{"compound": "AlNiRh2", "space_group": "P4/mmm, #123", "method": "r2SCAN meta-GGA", "largest sphere-integrated spin magnetisation [μ_B]": 1.00}
{"compound": "K3Fe5(PO4)6", "space_group": "C2/c", "method": "r2SCAN+U", "largest sphere-integrated spin magnetisation [μ_B]": 4.03, "E(best non-AM order) − E(best AM order) [meV per magnetic atom]": -7.0}
{"compound": "IrUCsO6", "space_group": "Imma, #74", "method": "r2SCAN meta-GGA", "largest sphere-integrated spin magnetisation [μ_B]": 0.43, "average spin splitting in the highest 1 eV of occupied states [eV]": 0.035, "average spin splitting in the lowest 1 eV of unoccupied states [eV]": 0.012}
{"compound": "C10H12FeN6O2PdS4", "space_group": "P-1, #2", "method": "r2SCAN+rVV10", "largest sphere-integrated spin magnetisation [μ_B]": 3.58}
{"compound": "RhCoMo2", "space_group": "Pmmm, #47", "method": "r2SCAN meta-GGA", "largest sphere-integrated spin magnetisation [μ_B]": 1.41}
{"compound": "SnIrO4", "space_group": "Cmmm", "method": "r2SCAN meta-GGA", "largest sphere-integrated spin magnetisation [μ_B]": 0.42}
{"compound": "MnPdAs", "space_group": "Pm", "method": "r2SCAN meta-GGA", "largest sphere-integrated spin magnetisation [μ_B]": 3.75}
{"compound": "MnSb2Te4", "space_group": "C2/m, #12", "method": "r2SCAN+rVV10", "largest sphere-integrated spin magnetisation [μ_B]": 4.39}
{"compound": "C10H8ClMnN3O2", "space_group": "P-1, #2", "method": "r2SCAN+rVV10", "largest sphere-integrated spin magnetisation [μ_B]": 4.20}
{"compound": "PaNi2Na2S4", "space_group": "C2/m, #12", "method": "r2SCAN meta-GGA", "largest sphere-integrated spin magnetisation [μ_B]": 0.30}
{"compound": "CoSr2AsN", "space_group": "P4/mmm, #123", "method": "r2SCAN meta-GGA", "largest sphere-integrated spin magnetisation [μ_B]": 1.62}
{"compound": "AlPd5Ti6", "space_group": "Immm, #71", "method": "r2SCAN meta-GGA", "largest sphere-integrated spin magnetisation [μ_B]": 0.69, "E(best non-AM order) − E(best AM order) [meV per magnetic atom]": -18}
{"compound": "Ir3Cr2Mg", "space_group": "P4/mmm, #123", "method": "r2SCAN meta-GGA", "largest sphere-integrated spin magnetisation [μ_B]": 2.49}
{"compound": "TaCoRuAl", "space_group": "F-43m", "method": "r2SCAN meta-GGA", "largest sphere-integrated spin magnetisation [μ_B]": 1.35}
{"compound": "RuCoSr4O8", "space_group": "Cmmm, #65", "method": "r2SCAN+U", "largest sphere-integrated spin magnetisation [μ_B]": 2.98}
{"compound": "AuVTi2N", "space_group": "P4/mmm, #123", "method": "r2SCAN meta-GGA", "largest sphere-integrated spin magnetisation [μ_B]": 1.38}